A Zn atom (bonded to 4 O; 3.17 Å from the defect) at an O vacancy holding two H (charge 0; as two H on metals; the missing O was bonded to 1 In and 3 Zn; nearest metals Zn at 1.8 Å, In at 1.9 Å, Zn at 2.0 Å, Zn at 3.2 Å and Zn at 3.2 Å) in amorphous InGaZnO4 with a low mass density of 4.75 g cm⁻³ was studied in DFT (r2SCAN) (remark: not checked against measurements; a learned potential made the glass; includes a lasting rearrangement of the glass; with the core hole its sign may differ), where its initial-state Zn 1s binding-energy shift (relative to its element's mean in the defect-free film) equals -0.07 eV and its initial-state Zn 1s binding-energy shift (relative to the same atom without the defect) equals -0.05 eV.

A Zn atom (bonded to 5 O; to 4 O without the defect; 2.38 Å from the defect) at interstitial H (charge +1; as a hydroxyl; nearest metals Zn at 2.4 Å, Ga at 2.4 Å, In at 2.4 Å, Zn at 2.6 Å and In at 2.7 Å) in amorphous In-Ga-Zn oxide (In:Ga:Zn = 2:1:3) was studied in DFT (r2SCAN) (remark: not checked against measurements; a learned potential made the glass; includes a lasting rearrangement of the glass; without the cell's charged background, about 0.2 eV higher per unit of positive charge; with the core hole its sign may differ), where its initial-state Zn 1s binding-energy shift (relative to its element's mean in the defect-free film) equals 0.42 eV and its initial-state Zn 1s binding-energy shift (relative to the same atom without the defect) equals 0.16 eV.

A Zn atom (bonded to 4 O; 3.23 Å from the defect) at an O vacancy holding two H (charge +2; as one H on metal and a hydroxyl; the missing O was bonded to 1 Ga and 2 Zn; nearest metals Ga at 1.7 Å, Zn at 2.1 Å, Zn at 2.1 Å, Zn at 2.9 Å and Zn at 3.8 Å) in amorphous ternary oxide containing gallium and zinc in a mole ratio of 1 to 1 was studied in DFT (r2SCAN) (remark: not checked against measurements; a learned potential made the glass; without the cell's charged background, about 0.2 eV higher per unit of positive charge; with the core hole its sign may differ), where its initial-state Zn 1s binding-energy shift (relative to its element's mean in the defect-free film) equals -0.30 eV and its initial-state Zn 1s binding-energy shift (relative to the same atom without the defect) equals 0.31 eV.

Within DFT (r2SCAN), a Zn atom (bonded to 4 O; 3.61 Å from the defect) at interstitial H (charge -1; as H on metal; nearest metals Ga at 1.6 Å, Ga at 1.9 Å, Zn at 3.1 Å, In at 3.1 Å and Ga at 3.4 Å) in amorphous indium gallium zinc oxide with an atomic ratio of In:Ga:Zn = 2:1:2 (remark: not checked against measurements; a learned potential made the glass; usually not the lowest form at this charge; includes a lasting rearrangement of the glass; without the cell's charged background, about 0.2 eV higher per unit of positive charge; with the core hole its sign may differ) is found to have an initial-state Zn 1s binding-energy shift (relative to its element's mean in the defect-free film) of 0.78 eV and an initial-state Zn 1s binding-energy shift (relative to the same atom without the defect) of 0.58 eV.

A Zn atom (with a share of the trapped electrons; neighbours O at 1.94 and 1.98 Å; nearest metal Zn at 2.43 Å; 3.74 Å from the defect) at an O vacancy holding one H (charge -1; as H on metal; the missing O was bonded to 2 Ga and 2 Zn; nearest metals Ga at 1.8 Å, Zn at 2.2 Å, Ga at 2.4 Å, Zn at 3.3 Å and Ga at 3.6 Å) in amorphous indium gallium zinc oxide with an atomic ratio of In:Ga:Zn = 1:3:2 was studied in DFT (r2SCAN) (remark: not checked against measurements; a learned potential made the glass; metals trap two of the electrons, and in HSE06 such forms are almost never as stable as charge +1; without the cell's charged background, about 0.2 eV higher per unit of positive charge; with the core hole its sign may differ), where its initial-state Zn 1s binding-energy shift (relative to its element's mean in the defect-free film) equals 1.21 eV and its initial-state Zn 1s binding-energy shift (relative to the same atom without the defect) equals 0.90 eV.

Within DFT (r2SCAN), a Zn atom (bonded to 4 O; 3.91 Å from the defect) at interstitial H (charge -1; as H on metal; nearest metals Zn at 1.6 Å, In at 2.0 Å, In at 2.7 Å, Zn at 2.7 Å and Zn at 2.8 Å) in amorphous ternary oxide containing indium and zinc in a mole ratio of 1 to 1 (remark: not checked against measurements; a learned potential made the glass; usually not the lowest form at this charge; includes a lasting rearrangement of the glass; without the cell's charged background, about 0.2 eV higher per unit of positive charge; with the core hole its sign may differ) is found to have an initial-state Zn 1s binding-energy shift (relative to its element's mean in the defect-free film) of 0.07 eV and an initial-state Zn 1s binding-energy shift (relative to the same atom without the defect) of 0.12 eV.

Within DFT (r2SCAN), a Zn atom (bonded to 4 O; 2.64 Å from the defect) at an O vacancy holding one H (charge -1; as H on metal; the missing O was bonded to 2 Ga and 1 Zn; nearest metals Ga at 1.5 Å, Ga at 1.5 Å, Zn at 2.1 Å, Zn at 3.5 Å and Zn at 3.6 Å) in amorphous In-Ga-Zn oxide (In:Ga:Zn = 1:4:1) (remark: not checked against measurements; a learned potential made the glass; metals trap two of the electrons, and in HSE06 such forms are almost never as stable as charge +1; without the cell's charged background, about 0.2 eV higher per unit of positive charge; with the core hole its sign may differ) is found to have an initial-state Zn 1s binding-energy shift (relative to its element's mean in the defect-free film) of 0.03 eV and an initial-state Zn 1s binding-energy shift (relative to the same atom without the defect) of -0.19 eV.

Within DFT (r2SCAN), a Zn atom (neighbours O at 1.95, 1.98 and 2.05 Å; H at 1.57 Å; nearest metal Zn at 2.63 Å; 1.57 Å from the defect) at an O vacancy with one H 2.2 Å away (charge -1; as H on metal; the missing O was bonded to 4 Zn; the metals nearest to the vacant site are Zn at 1.6 Å, Zn at 1.6 Å, Zn at 1.9 Å, Zn at 2.3 Å and Zn at 3.4 Å) in amorphous ternary oxide containing indium and zinc in a mole ratio of 1 to 5 (remark: not checked against measurements; a learned potential made the glass; it may ionize in a larger cell; metals trap two of the electrons, and in HSE06 such forms are almost never as stable as charge +1; without the cell's charged background, about 0.2 eV higher per unit of positive charge; with the core hole its sign may differ) is found to have an initial-state Zn 1s binding-energy shift (relative to its element's mean in the defect-free film) of 0.51 eV and an initial-state Zn 1s binding-energy shift (relative to the same atom without the defect) of 0.17 eV.

A Zn atom (bonded to 4 O; 3.84 Å from the defect) at interstitial H (charge +1; as a hydroxyl; nearest metals Zn at 2.3 Å, Zn at 2.4 Å, Zn at 2.4 Å, Ga at 2.6 Å and Zn at 3.1 Å) in amorphous ternary oxide containing gallium and zinc in a mole ratio of 1 to 5 was studied in DFT (r2SCAN) (remark: not checked against measurements; a learned potential made the glass; includes a lasting rearrangement of the glass; without the cell's charged background, about 0.2 eV higher per unit of positive charge; with the core hole its sign may differ), where its initial-state Zn 1s binding-energy shift (relative to its element's mean in the defect-free film) equals -0.36 eV and its initial-state Zn 1s binding-energy shift (relative to the same atom without the defect) equals 0.15 eV.

Within DFT (r2SCAN), a Zn atom (bonded to 4 O; 3.82 Å from the defect) at an O vacancy (charge 0; the missing O was bonded to 2 In and 1 Zn; nearest metals Zn at 1.2 Å, In at 1.9 Å, In at 2.1 Å, Zn at 3.2 Å and Zn at 3.4 Å) in amorphous ternary oxide containing indium and zinc in a mole ratio of 1 to 3 (remark: not checked against measurements; a learned potential made the glass; with the core hole its sign may differ) is found to have an initial-state Zn 1s binding-energy shift (relative to its element's mean in the defect-free film) of 0.21 eV and an initial-state Zn 1s binding-energy shift (relative to the same atom without the defect) of 0.08 eV.

Within DFT (r2SCAN), a Zn atom (bonded to 4 O; 3.93 Å from the defect) at an O vacancy (charge +2; the missing O was bonded to 1 In and 2 Zn; nearest metals Zn at 1.9 Å, Zn at 2.2 Å, Zn at 2.6 Å, In at 3.0 Å and In at 3.4 Å) in amorphous indium gallium zinc oxide with an atomic ratio of In:Ga:Zn = 1:1:4 (remark: not checked against measurements; a learned potential made the glass; without the cell's charged background, about 0.2 eV higher per unit of positive charge; with the core hole its sign may differ) is found to have an initial-state Zn 1s binding-energy shift (relative to its element's mean in the defect-free film) of 0.05 eV and an initial-state Zn 1s binding-energy shift (relative to the same atom without the defect) of -0.02 eV.

Within DFT (r2SCAN), a Zn atom (bonded to 5 O; 2.94 Å from the defect) at an O vacancy (charge 0; the missing O was bonded to 2 In, 1 Ga and 1 Zn; nearest metals Ga at 1.5 Å, In at 2.1 Å, In at 2.6 Å, Zn at 2.9 Å and Zn at 3.0 Å) in amorphous In-Ga-Zn oxide (In:Ga:Zn = 3:2:1) (remark: not checked against measurements; a learned potential made the glass; with the core hole its sign may differ) is found to have an initial-state Zn 1s binding-energy shift (relative to its element's mean in the defect-free film) of -0.17 eV and an initial-state Zn 1s binding-energy shift (relative to the same atom without the defect) of -0.18 eV.

Within DFT (r2SCAN), a Zn atom (bonded to 4 O; 2.74 Å from the defect) at two interstitial H from a split H2 (charge 0; as one H on metal and a hydroxyl; the metals nearest to either H are Zn at 1.7 Å, Zn at 1.8 Å, In at 2.7 Å, Zn at 2.7 Å and Zn at 2.7 Å) in amorphous In-Ga-Zn oxide (In:Ga:Zn = 5:1:6) (remark: not checked against measurements; a learned potential made the glass; with the core hole its sign may differ) is found to have an initial-state Zn 1s binding-energy shift (relative to its element's mean in the defect-free film) of 0.21 eV and an initial-state Zn 1s binding-energy shift (relative to the same atom without the defect) of -0.04 eV.

A Zn atom (bonded to 4 O; to 5 O without the defect; 3.27 Å from the defect) at interstitial H (charge -1; as H on metal; nearest metals Zn at 1.6 Å, In at 2.2 Å, Zn at 2.4 Å, In at 3.1 Å and Zn at 3.1 Å) in amorphous ternary oxide containing indium and zinc in a mole ratio of 1 to 2 was studied in DFT (r2SCAN) (remark: not checked against measurements; a learned potential made the glass; usually not the lowest form at this charge; without the cell's charged background, about 0.2 eV higher per unit of positive charge; with the core hole its sign may differ), where its initial-state Zn 1s binding-energy shift (relative to its element's mean in the defect-free film) equals 0.45 eV and its initial-state Zn 1s binding-energy shift (relative to the same atom without the defect) equals 0.71 eV.

A Zn atom (bonded to 4 O; 3.76 Å from the defect) at an O vacancy (charge +2; the missing O was bonded to 1 Ga and 3 Zn; nearest metals Zn at 2.1 Å, Zn at 2.3 Å, Ga at 2.9 Å, Zn at 2.9 Å and Zn at 3.4 Å) in amorphous indium gallium zinc oxide with an atomic ratio of In:Ga:Zn = 1:1:2 was studied in DFT (r2SCAN) (remark: not checked against measurements; a learned potential made the glass; without the cell's charged background, about 0.2 eV higher per unit of positive charge; with the core hole its sign may differ), where its initial-state Zn 1s binding-energy shift (relative to its element's mean in the defect-free film) equals -0.34 eV and its initial-state Zn 1s binding-energy shift (relative to the same atom without the defect) equals 0.00 eV.

Within DFT (r2SCAN), a Zn atom (bonded to 5 O; 3.90 Å from the defect) at an O vacancy with one H 3.3 Å away (charge -1; as H on metal; the missing O was bonded to 3 In and 1 Zn; the metals nearest to the vacant site are In at 1.7 Å, In at 2.1 Å, In at 2.5 Å, In at 2.7 Å and Zn at 3.7 Å) in amorphous indium gallium zinc oxide with an atomic ratio of In:Ga:Zn = 3:1:2 (remark: not checked against measurements; a learned potential made the glass; it may ionize in a larger cell; metals trap two of the electrons, and in HSE06 such forms are almost never as stable as charge +1; without the cell's charged background, about 0.2 eV higher per unit of positive charge; with the core hole its sign may differ) is found to have an initial-state Zn 1s binding-energy shift (relative to its element's mean in the defect-free film) of -0.61 eV and an initial-state Zn 1s binding-energy shift (relative to the same atom without the defect) of 0.09 eV.